Computed values

cubic gallium arsenide, As-site vacancy neighboring H in an interstitial position, charge +1, spin 1/2, about Cs symmetry; HSE06 (remark: this charge is never the stable one); combined contribution of all arsenic atoms to the net spin magnetisation: 0.28 electrons; combined contribution of all gallium atoms to the net spin magnetisation: 0.62 electrons; combined contribution of all hydrogen atoms to the net spin magnetisation: 0.10 electrons
low quartz (silica), As substitutional on Si neighboring an O-site vacancy, charge 0, spin 1/2, about C1 symmetry; PBEsol on HSE06 geometries; combined contribution of all arsenic atoms to the net spin magnetisation: 0.18 electrons; combined contribution of all oxygen atoms to the net spin magnetisation: 0.32 electrons; combined contribution of all silicon atoms to the net spin magnetisation: 0.51 electrons